Q: What does RPBE on rescaled r2SCAN geometries give for Cl at a vacancy trap on the N sublattice of TaN (P-62m, #189) (Cl next to 5 Ta and 4 N, including the vacancy's formation, Cl taken from HCl with release of H2, removed N referred to the pure element) (remark: not checked against measurements)?
A: The solution energy E_sol excluding zero-point energy is 7.33 eV and the ZPE-corrected solution energy (ZPE from r2SCAN) is 7.36 eV.

Q: What does PBEsol on r2SCAN geometries give for an interstitial Al impurity in hydrogenated silicon nitride dielectric (amorphous SiN:H, [H] = 20 at.%) (charge 0, mean over cells' lowest sites) (remark: not checked against measurements; the glass is a bond-switching model; an electronic state is unsure; charge or spin leaves the guest in some cells; the guest binds to a flaw of the glass in some cells)?
A: The solution energy relative to bulk Al is 0.39 eV and the E_sol (ref. free Al atom) is -3.42 eV.

Task: estimate the RPBE on rescaled r2SCAN geometries result for Br at a vacancy trap on the Si sublattice of TiSi2 (Fddd, #70) (Br next to 5 Ti and 9 Si, including the vacancy's formation, Br taken from Br2 gas, removed Si referred to the pure element) (remark: not checked against measurements).
Answer: solution energy E_sol excluding zero-point energy 2.07 eV and ZPE-corrected solution energy (ZPE from r2SCAN) 2.10 eV

Q: What does RPBE on r2SCAN geometries give for a substitutional Ru atom (Ru_Ta) in Ta (Im-3m, #229) (remark: not checked against measurements)?
A: The solution energy of Ru relative to bulk Ru is -1.11 eV.

Q: What does DD-PBE0 on r2SCAN geometries give for a-SiOₓ, x = 1.5, with a single Cu interstitial (charge -1, Fermi level at mid-gap, mean over cells' lowest sites) (remark: not checked against measurements; the glass is a bond-switching model; the glass settled further in some cells)?
A: The E_sol (ref. free Cu atom) is 0.22 eV.

Q: What does DD-PBE0 on r2SCAN geometries give for an extra Ru atom in fluorosilicate glass (SiOF) with 7% F (charge -1, Fermi level at mid-gap, mean over cells' lowest sites) (remark: not checked against measurements; the glass is a bond-switching model)?
A: The E_sol (ref. free Ru atom) is 2.53 eV.

Q: What does PBEsol on r2SCAN geometries give for a Rh substitutional on Al (Rh_Al) in CuAl2 (I4/mcm, #140) (remark: not checked against measurements)?
A: The dissolution energy of Rh with elemental bulk Rh and Al as reference states is -0.51 eV.

Task: estimate the r2SCAN on r2SCAN+rVV10 geometries result for one He atom in a-Al3O3N (at one cell's lowest site, centred 2.54 Å from the nearest atom of the undisturbed glass, closest contact He to O 2.57 Å) (remark: not checked against measurements; a learned potential made the glass).
Answer: E_sol (vs. free gas, < 0 if bound) 0.15 eV